crystal & symmetry & system & functional & remark & result \\
\hline
yttrium rhodium silicide (Y$_{4}$Rh$_{9}$Si$_{5}$) & R$\bar{3}$m, no. 166 & crystal structure from r2SCAN & r2SCAN+SOC & - & ρλ along the a axis at constant λ 31.6 ×10⁻¹⁶ Ω m²; ρλ along the c axis at constant λ 12.0 ×10⁻¹⁶ Ω m²; ratio λ/⟨σ⟩ of mean free path to direction-averaged conductivity (constant λ) 20.4 ×10⁻¹⁶ Ω m² \\
lithium gold germanide (Li$_{2}$AuGe) & F$\bar{4}$3m, no. 216 & crystal structure from r2SCAN & DFT-PBEsol & - & ρλ at constant λ 11.0 ×10⁻¹⁶ Ω m² \\
Au-In-Ga compound Au$_{2}$InGa$_{2}$ & P6$_{3}$/mmc, no. 194 & crystal structure from r2SCAN & DFT-PBEsol & - & ρλ along the a axis at constant λ 10.3 ×10⁻¹⁶ Ω m²; ρλ along the c axis at constant λ 18.6 ×10⁻¹⁶ Ω m²; ratio λ/⟨σ⟩ of mean free path to direction-averaged conductivity (constant λ) 12.1 ×10⁻¹⁶ Ω m² \\
γ-titanium monohydride & P4$_{2}$/mmc, no. 131 & crystal structure from r2SCAN & DFT-r2SCAN & the lattice has imaginary phonons at 295 K in one or more functionals & ρλ along the a axis at constant λ 24.5 ×10⁻¹⁶ Ω m²; ρλ along the c axis at constant λ 8.58 ×10⁻¹⁶ Ω m²; ratio λ/⟨σ⟩ of mean free path to direction-averaged conductivity (constant λ) 15.1 ×10⁻¹⁶ Ω m² \\
La2RhSi3 & P6/mmm & r2SCAN structure & DFT-r2SCAN & - & ρλ along the a axis at constant λ 35.2 ×10⁻¹⁶ Ω m²; ρλ along the c axis at constant λ 25.4 ×10⁻¹⁶ Ω m²; ratio λ/⟨σ⟩ of mean free path to direction-averaged conductivity (constant λ) 31.2 ×10⁻¹⁶ Ω m² \\
Rh3Ga5 & P-1 & r2SCAN structure, axes a < b < c & DFT-HSE06 & - & ratio λ/⟨σ⟩ of mean free path to direction-averaged conductivity (constant λ) 54.9 ×10⁻¹⁶ Ω m² \\
yttrium germanide (YGe$_{3}$) & Cmcm, no. 63 & r2SCAN-relaxed structure, c < a < b & r2SCAN+SOC & - & ρλ along the a axis at constant λ 12.8 ×10⁻¹⁶ Ω m²; ρλ along the b axis at constant λ 41.8 ×10⁻¹⁶ Ω m²; ρλ along the c axis at constant λ 12.2 ×10⁻¹⁶ Ω m²; ratio λ/⟨σ⟩ of mean free path to direction-averaged conductivity (constant λ) 16.3 ×10⁻¹⁶ Ω m² \\
platinum antimonide (Pt$_{3}$Sb$_{2}$) & Ibam, no. 72 & r2SCAN-relaxed structure, c < a < b & DFT-HSE06 & - & ρλ along the a axis at constant λ 27.9 ×10⁻¹⁶ Ω m²; ρλ along the b axis at constant λ 22.3 ×10⁻¹⁶ Ω m²; ρλ along the c axis at constant λ 22.3 ×10⁻¹⁶ Ω m²; ratio λ/⟨σ⟩ of mean free path to direction-averaged conductivity (constant λ) 23.9 ×10⁻¹⁶ Ω m² \\